Simulation summary

| formula | case | method | remark | smallest bond length d(Ta–Ta) [angstrom] | maximum bond distance r_max(Ta–Ta) [angstrom] | Ta–Ga(ads) bond length [angstrom] |
|---|---|---|---|---|---|---|
| bare Ta(110) | surface Ta atom (bonded to 10 Ta, and to Ga of the adsorbate; level with the adsorbate-free surface's top heavy atom; one of 3 alike) beside the adsorbed product of the step GaMe3 → GaMe2* + Me*, coverage 0.81 per nm² | r²SCAN+rVV10 | the product may have lower forms | 2.78 | 3.33 | 3.25 |